Ir<sub>3</sub>LaGeSi (#187) by PBEsol → D<sub>calc</sub> 13.28 g/cm^3, average nearest-neighbor distance ⟨d<sub>NN</sub>⟩ 2.595 Å